Crystal	Case	Theory	Remark	Initial-state Ga 1s core-level shift (CLS) from the mean Ga binding energy in the defect-free film [eV]	Initial-state Ga 1s core-level shift (CLS) from the same atom's binding energy in the pristine structure [eV]
amorphous 1:3:2 indium-gallium-zinc oxide	Ga atom (bonded to 4 O; 3.93 Å from the defect) at an O vacancy holding one H (charge +1; as H on metal; the missing O was bonded to 2 Ga and 1 Zn; nearest metals Ga at 1.7 Å, Zn at 1.9 Å, Ga at 2.1 Å, Ga at 2.9 Å and In at 3.5 Å)	r²SCAN	not checked against measurements; a learned potential made the glass; without the cell's charged background, about 0.2 eV higher per unit of positive charge; with the core hole its sign may differ	-0.02	-0.03
amorphous InGaZnO4	Ga atom (bonded to 4 O; 3.95 Å from the defect) at an O vacancy (charge 0; the missing O was bonded to 3 In and 1 Zn; nearest metals Zn at 1.6 Å, In at 2.0 Å, In at 2.3 Å, In at 2.5 Å and Zn at 3.0 Å)	r²SCAN	not checked against measurements; a learned potential made the glass; with the core hole its sign may differ	-0.15	-0.04
a-InGaO (In:Ga = 1:1)	Ga atom (bonded to 5 O; 2.75 Å from the defect) at an O vacancy holding two H (charge +2; as one H on metal and a hydroxyl; the missing O was bonded to 1 In and 2 Ga; nearest metals Ga at 1.6 Å, In at 2.1 Å, Ga at 2.7 Å, Ga at 3.0 Å and In at 3.2 Å)	r²SCAN	not checked against measurements; a learned potential made the glass; without the cell's charged background, about 0.2 eV higher per unit of positive charge; with the core hole its sign may differ	-0.15	0.16
amorphous 2:1:1 indium-gallium-zinc oxide	Ga atom (bonded to 4 O; 3.89 Å from the defect) at an O vacancy holding one H (charge +1; as H on metal; the missing O was bonded to 4 In; nearest metals In at 2.0 Å, In at 2.3 Å, In at 2.5 Å, In at 2.7 Å and In at 3.6 Å)	r²SCAN	not checked against measurements; a learned potential made the glass; without the cell's charged background, about 0.2 eV higher per unit of positive charge; with the core hole its sign may differ	0.30	-0.04
amorphous 2:1:2 indium-gallium-zinc oxide	Ga atom (bonded to 4 O; 3.31 Å from the defect) at interstitial H (charge -1; as a hydroxyl; nearest metals Zn at 2.6 Å, In at 2.7 Å, In at 2.7 Å, In at 2.8 Å and Zn at 3.0 Å)	r²SCAN	not checked against measurements; a learned potential made the glass; metals trap two of the electrons, and in HSE06 such forms are almost never as stable as charge +1; includes a lasting rearrangement of the glass; without the cell's charged background, about 0.2 eV higher per unit of positive charge; with the core hole its sign may differ	-0.07	0.02
amorphous Ga2O3	Ga atom (bonded to 5 O; to 4 O without the defect; 3.61 Å from the defect) at interstitial H (charge -1; as a hydroxyl; nearest metals Ga at 2.4 Å, Ga at 2.4 Å, Ga at 2.8 Å, Ga at 3.0 Å and Ga at 3.3 Å)	r²SCAN	not checked against measurements; a learned potential made the glass; metals trap two of the electrons, and in HSE06 such forms are almost never as stable as charge +1; includes a lasting rearrangement of the glass; without the cell's charged background, about 0.2 eV higher per unit of positive charge; with the core hole its sign may differ	0.12	-0.12
amorphous 2:2:1 indium-gallium-zinc oxide	Ga atom (bonded to 4 O; 3.45 Å from the defect) at interstitial H (charge -1; as a hydroxyl; nearest metals Ga at 2.4 Å, In at 2.6 Å, In at 2.7 Å, In at 3.2 Å and In at 3.2 Å)	r²SCAN	not checked against measurements; a learned potential made the glass; metals trap two of the electrons, and in HSE06 such forms are almost never as stable as charge +1; includes a lasting rearrangement of the glass; without the cell's charged background, about 0.2 eV higher per unit of positive charge; with the core hole its sign may differ	-0.01	-0.21
amorphous In-Ga-Zn oxide (In:Ga:Zn = 1:1:2)	Ga atom (neighbours O at 1.82, 1.83 and 1.85 Å; H at 1.67 Å; nearest metal Zn at 2.97 Å; 1.67 Å from the defect) at an O vacancy holding one H (charge -1; as H on metal; the missing O was bonded to 1 Ga and 2 Zn; nearest metals Ga at 1.8 Å, Zn at 2.0 Å, Zn at 2.6 Å, Zn at 3.2 Å and Zn at 3.7 Å)	r²SCAN	not checked against measurements; a learned potential made the glass; it may ionize in a larger cell; metals trap two of the electrons, and in HSE06 such forms are almost never as stable as charge +1; includes a lasting rearrangement of the glass; without the cell's charged background, about 0.2 eV higher per unit of positive charge; with the core hole its sign may differ	0.54	0.67
a-InGaO (In:Ga = 1:5)	Ga atom (with a share of the trapped electrons; neighbours O at 1.90, 1.90 and 1.92 Å; nearest metal Ga at 2.56 Å; 1.35 Å from the defect) at an O vacancy (charge 0; the missing O was bonded to 4 Ga; nearest metals Ga at 1.3 Å, Ga at 1.6 Å, Ga at 2.3 Å, Ga at 2.3 Å and Ga at 3.4 Å)	r²SCAN	not checked against measurements; a learned potential made the glass; with the core hole its sign may differ	-0.02	0.23
a-GaZnO (Ga:Zn = 5:1)	Ga atom (bonded to 5 O and 1 H; to 4 O without the defect; 1.70 Å from the defect) at an O vacancy holding one H (charge -1; as H on metal; the missing O was bonded to 3 Ga; nearest metals Ga at 1.3 Å, Ga at 2.0 Å, Ga at 2.4 Å, Ga at 3.0 Å and Ga at 3.5 Å)	r²SCAN	not checked against measurements; a learned potential made the glass; metals trap two of the electrons, and in HSE06 such forms are almost never as stable as charge +1; without the cell's charged background, about 0.2 eV higher per unit of positive charge; with the core hole its sign may differ	-0.27	-0.40
amorphous 4:1:1 indium-gallium-zinc oxide	Ga atom (bonded to 5 O; 3.79 Å from the defect) at an O vacancy holding one H (charge -1; as H on metal; the missing O was bonded to 2 In and 1 Ga; nearest metals In at 1.7 Å, In at 1.8 Å, In at 2.1 Å, In at 3.0 Å and In at 3.6 Å)	r²SCAN	not checked against measurements; a learned potential made the glass; it may ionize in a larger cell; metals trap two of the electrons, and in HSE06 such forms are almost never as stable as charge +1; without the cell's charged background, about 0.2 eV higher per unit of positive charge; with the core hole its sign may differ	-0.04	-0.12
a-InGaO (In:Ga = 1:2)	Ga atom (bonded to 5 O; 3.84 Å from the defect) at an O vacancy (charge 0; the missing O was bonded to 1 In and 2 Ga; nearest metals Ga at 1.6 Å, Ga at 1.7 Å, In at 2.2 Å, In at 3.3 Å and Ga at 3.5 Å)	r²SCAN	not checked against measurements; a learned potential made the glass; with the core hole its sign may differ	0.09	0.09
amorphous 1:2:1 indium-gallium-zinc oxide	Ga atom (bonded to 4 O; 3.42 Å from the defect) at an O vacancy holding two H (charge 0; as two H on metals; the missing O was bonded to 1 Ga and 3 Zn; nearest metals Zn at 1.7 Å, Zn at 1.9 Å, Zn at 1.9 Å, Ga at 2.4 Å and In at 3.5 Å)	r²SCAN	not checked against measurements; a learned potential made the glass; includes a lasting rearrangement of the glass; with the core hole its sign may differ	-0.05	0.01